First-principles data

* trigonal SnPtSe4 in P-3m1, #164, indium-for-tin substitution, 1 of 4 replaced: PBE+D3(BJ) near-Fermi-level density of states (DOS, window half-width ≈ 0.4 eV) 0.193 states/eV per atom
* trigonal HfPtSe4 in P-3m1, #164, tin-for-platinum substitution, 1 of 4 replaced: PBE+D3(BJ) (remark: doubtful: the average over energy may be far from the value at the Fermi level itself, and can even change the other way) near-Fermi-level density of states (DOS, window half-width ≈ 0.4 eV) 0.123 states/eV per atom